Compound	Space group	Theory	Remark	Result
CaPbSSe	R3m	DFT-PBEsol	-	elastic constant C13 42.16 GPa; elastic constant C33 89.67 GPa; elastic constant C44 45.64 GPa; Poisson's ratio (Hill average) 0.260; longitudinal speed of sound in a polycrystal 4.131 km/s; transverse speed of sound in a polycrystal 2.353 km/s
Zn6SeTe5	R3	DFT-PBEsol	-	elastic constant C13 28.40 GPa; elastic constant C33 103.3 GPa; elastic constant C44 19.94 GPa; Poisson's ratio (Hill average) 0.298; longitudinal speed of sound in a polycrystal 3.843 km/s; transverse speed of sound in a polycrystal 2.062 km/s
CaGd2InS	P4/mmm	DFT-HSE06	not the ground state	elastic constant C13 11.74 GPa; elastic constant C33 120.4 GPa; elastic constant C44 22.93 GPa; largest spin moment on one atom 7.179 μB; Poisson's ratio (Hill average) 0.242; longitudinal speed of sound in a polycrystal 4.181 km/s
CoPbF6	R-3	DFT-r2SCAN	-	elastic constant C13 26.41 GPa; elastic constant C33 74.04 GPa; elastic constant C44 42.11 GPa; largest spin moment on one atom 2.744 μB; Poisson's ratio (Hill average) 0.153; longitudinal speed of sound in a polycrystal 3.180 km/s
PdCuIn2	P4/mmm	DFT-PBEsol	-	elastic constant C13 108.0 GPa; elastic constant C33 138.3 GPa; elastic constant C44 51.75 GPa; Drude plasma energy (mean over directions) 6.933 eV; Drude plasma energy (in the basal plane) 6.945 eV; Drude plasma energy (along c) 6.910 eV
Y2InO	R-3m	DFT-PBEsol	-	elastic constant C13 59.92 GPa; elastic constant C33 158.5 GPa; elastic constant C44 61.41 GPa; Drude plasma energy (mean over directions) 3.948 eV; Drude plasma energy (in the basal plane) 4.495 eV; Drude plasma energy (along c) 2.520 eV
Sc2NiGa	P4/mmm	DFT-PBEsol	-	elastic constant C13 84.53 GPa; elastic constant C33 123.8 GPa; elastic constant C44 61.13 GPa; Drude plasma energy (mean over directions) 3.796 eV; Drude plasma energy (in the basal plane) 4.177 eV; resistivity times mean free path, ρλ (mean over directions) 14.13 10⁻¹⁶ Ω m²
Cs2Mg2SbBi	P4mm	DFT-PBEsol	-	elastic constant C13 10.61 GPa; elastic constant C33 24.09 GPa; elastic constant C44 7.86 GPa; Poisson's ratio (Hill average) 0.232; longitudinal speed of sound in a polycrystal 2.632 km/s; transverse speed of sound in a polycrystal 1.554 km/s
AuCuCoSn	P3m1	HSEsol	-	elastic constant C13 84.26 GPa; elastic constant C33 181.0 GPa; elastic constant C44 39.51 GPa; Poisson's ratio (Hill average) 0.409; longitudinal speed of sound in a polycrystal 3.622 km/s; transverse speed of sound in a polycrystal 1.418 km/s
CdZn6Te7	R3m	DFT-PBEsol	-	elastic constant C13 28.99 GPa; elastic constant C33 90.38 GPa; elastic constant C44 19.15 GPa; Poisson's ratio (Hill average) 0.303; longitudinal speed of sound in a polycrystal 3.677 km/s; transverse speed of sound in a polycrystal 1.956 km/s
CsBa2TlI6	R3	DFT-PBEsol	-	elastic constant C13 10.48 GPa; elastic constant C33 11.98 GPa; elastic constant C44 3.50 GPa; Poisson's ratio (Hill average) 0.400; longitudinal speed of sound in a polycrystal 1.899 km/s; transverse speed of sound in a polycrystal 0.774 km/s
YZnPS	R-3m	HSE06+D3(BJ)	-	elastic constant C13 31.89 GPa; elastic constant C33 51.73 GPa; elastic constant C44 22.29 GPa; Poisson's ratio (Hill average) 0.267
YNbN2	R-3m	DFT-HSE06	-	elastic constant C13 161.1 GPa; elastic constant C33 456.8 GPa; elastic constant C44 178.5 GPa; Poisson's ratio (Hill average) 0.243; longitudinal speed of sound in a polycrystal 7.977 km/s; transverse speed of sound in a polycrystal 4.649 km/s
Zr2Pt2SnSi	R3m	DFT-PBEsol	-	elastic constant C13 105.3 GPa; elastic constant C33 262.9 GPa; elastic constant C44 62.99 GPa; Poisson's ratio (Hill average) 0.311; longitudinal speed of sound in a polycrystal 4.980 km/s; transverse speed of sound in a polycrystal 2.607 km/s
Sc2InY3N6	P-3m1	DFT-PBEsol	-	elastic constant C13 94.60 GPa; elastic constant C33 353.9 GPa; elastic constant C44 106.7 GPa; Poisson's ratio (Hill average) 0.235; longitudinal speed of sound in a polycrystal 7.580 km/s; transverse speed of sound in a polycrystal 4.459 km/s
Al3P2As	I-4m2	DFT-PBEsol	-	elastic constant C13 62.21 GPa; elastic constant C33 120.3 GPa; elastic constant C44 56.57 GPa; Poisson's ratio (Hill average) 0.274; Vickers hardness (empirical estimate) 6.576 GPa; longitudinal speed of sound in a polycrystal 7.023 km/s
AgCuAl2Se4	I-42m	DFT-PBEsol	-	elastic constant C13 57.89 GPa; elastic constant C33 87.40 GPa; elastic constant C44 29.08 GPa; Poisson's ratio (Hill average) 0.352; longitudinal speed of sound in a polycrystal 4.442 km/s; transverse speed of sound in a polycrystal 2.120 km/s
MoIr2Ga	P4/mmm	DFT-PBEsol	-	elastic constant C13 220.2 GPa; elastic constant C33 364.1 GPa; elastic constant C44 141.9 GPa; Drude plasma energy (mean over directions) 6.082 eV; Drude plasma energy (in the basal plane) 6.002 eV; Drude plasma energy (along c) 6.238 eV
Fe3GaAl2	P4/mmm	DFT-PBEsol	-	elastic constant C13 153.0 GPa; elastic constant C33 272.2 GPa; elastic constant C44 149.8 GPa; largest spin moment on one atom 0.789 μB; Poisson's ratio (Hill average) 0.272; longitudinal speed of sound in a polycrystal 6.884 km/s
Sc2SbS	R-3m	DFT-HSE06	-	elastic constant C13 63.13 GPa; elastic constant C33 149.1 GPa; elastic constant C44 71.40 GPa; Poisson's ratio (Hill average) 0.237; longitudinal speed of sound in a polycrystal 5.744 km/s; transverse speed of sound in a polycrystal 3.373 km/s
CsGaPH	P3m1	DFT (LDA)	-	elastic constant C13 24.82 GPa; elastic constant C33 54.21 GPa; elastic constant C44 30.58 GPa; Poisson's ratio (Hill average) 0.243; longitudinal speed of sound in a polycrystal 4.185 km/s; transverse speed of sound in a polycrystal 2.438 km/s
CuAu-ordered CuGaS2	P-4m2	DFT-PBEsol	-	elastic constant C13 72.66 GPa; elastic constant C33 119.6 GPa; elastic constant C44 51.70 GPa; Poisson's ratio (Hill average) 0.315; longitudinal speed of sound in a polycrystal 5.549 km/s; transverse speed of sound in a polycrystal 2.885 km/s
KGeSb	R3m	DFT-PBEsol	-	elastic constant C13 13.28 GPa; elastic constant C33 46.93 GPa; elastic constant C44 15.52 GPa; Poisson's ratio (Hill average) 0.232; longitudinal speed of sound in a polycrystal 3.575 km/s; transverse speed of sound in a polycrystal 2.114 km/s
ScInCO	P63mc	DFT-PBEsol	-	elastic constant C13 87.09 GPa; elastic constant C33 284.6 GPa; elastic constant C44 49.10 GPa; Poisson's ratio (Hill average) 0.288; longitudinal speed of sound in a polycrystal 6.578 km/s; transverse speed of sound in a polycrystal 3.588 km/s
B4NP3	P3m1	DFT-PBEsol	-	elastic constant C13 45.01 GPa; elastic constant C33 543.3 GPa; elastic constant C44 132.3 GPa; Poisson's ratio (Hill average) 0.203; Vickers hardness (empirical estimate) 21.19 GPa; longitudinal speed of sound in a polycrystal 11.09 km/s
Ni4PdPt3	I4/mmm	DFT-PBEsol	-	elastic constant C13 196.2 GPa; elastic constant C33 298.6 GPa; elastic constant C44 135.6 GPa; largest spin moment on one atom 0.728 μB; Poisson's ratio (Hill average) 0.317; longitudinal speed of sound in a polycrystal 4.989 km/s
ZrHf2SSe5	P3m1	rVV10	-	elastic constant C13 11.49 GPa; elastic constant C33 43.46 GPa; elastic constant C44 10.97 GPa; Poisson's ratio (Hill average) 0.236
TaRh2Al	P4/mmm	DFT-r2SCAN	-	elastic constant C13 168.9 GPa; elastic constant C33 368.0 GPa; elastic constant C44 133.1 GPa; Poisson's ratio (Hill average) 0.289; longitudinal speed of sound in a polycrystal 5.737 km/s; transverse speed of sound in a polycrystal 3.126 km/s
Ir2NiGa	P4/mmm	DFT-HSE06	-	elastic constant C13 253.7 GPa; elastic constant C33 325.1 GPa; elastic constant C44 182.6 GPa; Poisson's ratio (Hill average) 0.337; longitudinal speed of sound in a polycrystal 5.025 km/s; transverse speed of sound in a polycrystal 2.491 km/s
SrCaO2	R-3m	DFT-PBEsol	-	elastic constant C13 60.72 GPa; elastic constant C33 191.9 GPa; elastic constant C44 71.38 GPa; Poisson's ratio (Hill average) 0.233; longitudinal speed of sound in a polycrystal 6.647 km/s; transverse speed of sound in a polycrystal 3.922 km/s
Zn2SnGeN4	I-4	DFT-PBEsol	-	elastic constant C13 134.3 GPa; elastic constant C33 231.0 GPa; elastic constant C44 116.0 GPa; Poisson's ratio (Hill average) 0.291; longitudinal speed of sound in a polycrystal 6.495 km/s; transverse speed of sound in a polycrystal 3.528 km/s
MgTi2Zn	P4mm	DFT-PBEsol	-	elastic constant C13 84.73 GPa; elastic constant C33 108.0 GPa; elastic constant C44 80.33 GPa; Drude plasma energy (mean over directions) 3.536 eV; Drude plasma energy (in the basal plane) 3.667 eV; Drude plasma energy (along c) 3.256 eV